Computed values

According to DFT-r2SCAN, MnFe₄N₅ (R3m) has a shear modulus G of 58 GPa and a Young's modulus (Y) of 155 GPa.

At the HSE06 with spin-orbit coupling level, PoTeSe (Cmc2₁) shows a ΔEg (smallest vertical gap minus band gap, HSE06 with SOC) of 0.25 eV, a HSE06 energy gap without minus with spin-orbit interaction of 0.40 eV and a HSE06 gap w/o SOC of 0.72 eV.

According to DFT-PBEsol, CaNbO3 (Pnma) has an average volume per atom of 12.1 Å3/atom.

At the DFT-r2SCAN level, TiWSn₄ (F222) shows an average volume per atom of 21.3 Å3/atom.

According to DFT-r2SCAN, KLi₃Ti₂F₁₂ (R3̄) has a net magnetization of 0.00 μB/atom.

At the DFT-r2SCAN level, Co₄Ge₅ (P4̄c2) shows a net magnetization of 0.00 μB/atom.

At the DFT-r2SCAN level, RbNdTa₂O₆ (P4mm) shows an average volume per atom of 16.7 Å3/atom.

According to r2SCAN+rVV10, TmWO₃(PO₄) (R3̄m) has an average volume per atom of 15.0 Å3/atom.

At the DFT-r2SCAN level, Y3N (R-3) shows a mass density of 4.77 g/cm3, an energy relative to competing phases of 71 meV/atom, a cohesion energy of 5.20 eV/atom and a DOS(EF) of 0.35 per eV per atom.

According to DFT-r2SCAN, Y₂Fe₂CoIr (C2/m) has a net magnetization of 0.99 μB/atom.

At the DFT-r2SCAN level, VPdAu (C2) shows an average volume per atom of 15.5 Å3/atom.

At the r2SCAN+rVV10 level, FeAlSb (Ima2) shows a net magnetization of 0.00 μB/atom.

At the G₀W₀@HSE06 level, Cu₂ZnMn(AsO₄)₂ (P1) shows a minimum spin-conserving direct band gap (HSE06+G0W0) of 2.41 eV, a splitting between majority- and minority-spin conduction band edges in HSE06-based G0W0 of 0.00 eV, a G0W0 quasiparticle band gap with an HSE06 starting point of 2.30 eV and a valence band edge spin splitting (HSE06+G0W0) of 0.00 eV.

According to DFT-r2SCAN, Zr₃MnCuAs₄ (P6₃mc) has an average volume per atom of 19.1 Å3/atom.

At the DFT-r2SCAN level, Cu5Si2 (P21/m) shows a mass density of 7.18 g/cm3, an energy relative to competing phases of 58 meV/atom, a cohesion energy of 4.13 eV/atom and a DOS(EF) of 0.26 per eV per atom.

According to r2SCAN+rVV10, TaNbTe4 (P21/m) (no spin) has an average volume per atom of 26.6 Å3/atom.